Computed values

Within r2SCAN meta-GGA, MgRuSb in P4/nmm, no. 129 is found to have an incompressibility of 97 GPa.
BaPdTe in P63/mmc, no. 194 was studied in r²SCAN+rVV10, where its average volume per atom equals 28.8 Å3/atom.